Simulation summary

With DFT (PBEsol), we obtain for CdNa2KH5 [Immm, #71] a theoretical Eg of 0.75 eV. Calculations on Bi4Ba3O9 [R32, #155] with GAM yield a V/N of 21.4 Å³/atom. Calculations on Rh2Y2Sb [Immm, #71] with HISS+SOC yield a theoretical Eg of 0.00 eV. With WC, we obtain for HgAgCuSiTe4 [I-4, #82] (remark: doubtful: it includes the strain energy of another functional's geometry) an alloy formation enthalpy from the I-42m parent compounds Cu2HgSiTe4 and Ag2HgSiTe4 of -0.602 meV per atom. With r2SCAN meta-GGA, we obtain for Pt2Ti2GeSi [R3m, #160] an a-axis lattice constant of 4.175 Å, a length of lattice vector c of 20.48 Å, a ρ_calc of 9.452 g/cm³ and an average nearest-neighbor distance of 2.536 Å. Calculations on Mg3BeSe4 [I-42m, #121] with HSE06 hybrid DFT yield a theoretical smallest valence-to-conduction band gap at the same k-point of 3.736 eV. With rSCAN, we obtain for RbO [Immm, #71] a CBM effective mass of 0.67 m₀. Calculations on GeAlSbSe [P3m1, #156] with SevenNet-0+D3(BJ) (machine-learned potential) yield a compression modulus of 44 GPa.